fluorinated (-111) facet of m-ZrO2 carrying 18.0 F per square nanometre, top Zr atom (originally bonded to 6 F; already out on the surface, 6.4 Å from its lattice site) carrying 3 Me2amd (the surface has 3 F fewer; Me2amd = N,N'-dimethylacetamidinate), in a rebuilt form of the surface, 1.33 nm² cell | r²SCAN+rVV10 (remark: the surface has many rebuilt forms, and lower ones may exist; the surface is metastable, as it has a lower form) | Zr Bader charge 2.60 e | Σq_Bader over the ligands -1.56 e | Δz(Zr), outward positive 0.07 Å | shortest Zr–surface bond length 2.20 Å | number of remaining Zr–surface bonds 2